Calculated properties

r2SCAN-D4//ωB97X-D3(BJ) gives the removal of one chlorine atom from an isolated B(CF3)Cl2 molecule to leave B(CF3)Cl (remark: not checked against measurements) a dissociation energy at 0 K of 5.12 eV.
B2GP-PLYP-D3(BJ)//ωB97X-D3(BJ) predicts that the gas-phase dissociation TaCl4(NMe2) → TaCl4 + NMe2 (remark: not checked against measurements) has a dissociation energy at 0 K of 3.46 eV.
ωB97M-V//ωB97X-D3(BJ) gives the removal of one chlorine atom from an isolated POCl molecule to leave PO (remark: not checked against measurements) a dissociation energy at 0 K of 3.82 eV.
r2SCAN-D4//ωB97X-D3(BJ) gives the gas-phase dissociation Ru(allyl)(CO)3 → Ru(allyl)(CO)2 + CO (remark: not checked against measurements) a dissociation energy at 0 K of 1.40 eV.
PBE0-D3(BJ)//ωB97X-D3(BJ) predicts that the dissociation of gaseous BCl(NH3) into BCl and NH3 (remark: not checked against measurements) has a dissociation energy at 0 K of 0.38 eV.
B2GP-PLYP-D3(BJ)//ωB97X-D3(BJ) gives the gas-phase dissociation AlMe2(CH2tBu) → AlMe2 + CH2tBu (remark: not checked against measurements) a dissociation energy at 0 K of 3.32 eV.
r2SCAN-D4//ωB97X-D3(BJ) gives the removal of one bromine atom from an isolated CCl3Br molecule to leave CCl3 (remark: not checked against measurements) a dissociation energy at 0 K of 2.08 eV.
ωB97M-V//ωB97X-D3(BJ) gives the gas-phase dissociation MnO2Cl → MnO2 + Cl (remark: not checked against measurements; a ground state's spin is unsure) a dissociation energy at 0 K of 3.12 eV.
PBE0-D3(BJ)//ωB97X-D3(BJ) gives the dissociation of gaseous Ni(CO)2 into Ni(CO) and CO (remark: not checked against measurements) a dissociation energy at 0 K of 1.95 eV.
ωB97M-V//ωB97X-D3(BJ) gives the gas-phase dissociation SnMe3(NEt2) → SnMe2(NEt2) + CH3 (remark: not checked against measurements) a dissociation energy at 0 K of 2.87 eV.
B2GP-PLYP-D3(BJ)//ωB97X-D3(BJ) gives the removal of one chlorine atom from an isolated GeCl3(OSiH3) molecule to leave GeCl2(OSiH3) (remark: not checked against measurements) a dissociation energy at 0 K of 3.87 eV.
r2SCAN-D4//ωB97X-D3(BJ) gives the gas-phase dissociation AlMe(SMe) → AlMe + SMe (remark: not checked against measurements) a dissociation energy at 0 K of 2.57 eV.
r2SCAN-D4//ωB97X-D3(BJ) predicts that the gas-phase dissociation Hnacnac → CH3NC(CH3)CHCCH3 + NHMe (parent molecule: N,N'-dimethyl-2,4-pentanediimine (enamine)) (remark: not checked against measurements) has a dissociation energy at 0 K of 4.17 eV.
PBE0-D3(BJ)//ωB97X-D3(BJ) gives the removal of one hydrogen atom from an isolated SiH2Br molecule to leave SiHBr (remark: not checked against measurements) a dissociation energy at 0 K of 2.57 eV.
ωB97M-V//ωB97X-D3(BJ) gives the removal of one oxygen atom from an isolated IrO2I2 molecule to leave IrOI2 (remark: not checked against measurements) a dissociation energy at 0 K of 3.23 eV.
PBE0-D3(BJ)//ωB97X-D3(BJ) predicts that the removal of one fluorine atom from an isolated SiHFClBr molecule to leave SiHClBr (remark: not checked against measurements) has a dissociation energy at 0 K of 6.30 eV.
ωB97M-V//ωB97X-D3(BJ) predicts that the gas-phase dissociation C6HF5 → C6HF4 (SMILES Fc1[c]cc(F)c(F)c1F) + F (parent molecule: pentafluorobenzene) (remark: not checked against measurements) has a dissociation energy at 0 K of 5.38 eV.
r2SCAN-D4//ωB97X-D3(BJ) predicts that the gas-phase dissociation WF3Cl → WF3 + Cl (remark: not checked against measurements; a ground state's spin is unsure) has a dissociation energy at 0 K of 4.02 eV.
PBE0-D3(BJ)//ωB97X-D3(BJ) predicts that the removal of one hydrogen atom from an isolated RhH(CO)3 molecule to leave Rh(CO)3 (remark: not checked against measurements) has a dissociation energy at 0 K of 2.91 eV.
PBE0-D3(BJ)//ωB97X-D3(BJ) predicts that the gas-phase dissociation Si(NMe2)2 → Si(NMe2) + NMe2 (remark: not checked against measurements) has a dissociation energy at 0 K of 3.37 eV.
B2GP-PLYP-D3(BJ)//ωB97X-D3(BJ) predicts that the removal of one oxygen atom from an isolated MnOCl molecule to leave MnCl (remark: not checked against measurements) has a dissociation energy at 0 K of 3.78 eV.
PBE0-D3(BJ)//ωB97X-D3(BJ) gives the dissociation of gaseous Nb(SiH3)Cl4 into NbCl4 and SiH3 (remark: not checked against measurements) a dissociation energy at 0 K of 1.38 eV.
CCSD(T)//ωB97X-D3(BJ) predicts that the removal of one chlorine atom from an isolated MoOFCl molecule to leave MoOF (remark: not checked against measurements; some of this molecule's thresholds have a large triples correction) has a dissociation energy at 0 K of 4.28 eV.
r2SCAN-D4//ωB97X-D3(BJ) gives the gas-phase dissociation Mo(NtBu)2Cl2 → Mo(NtBu)Cl2 + NtBu (remark: not checked against measurements; the double hybrid and the other functionals disagree) a dissociation energy at 0 K of 4.47 eV.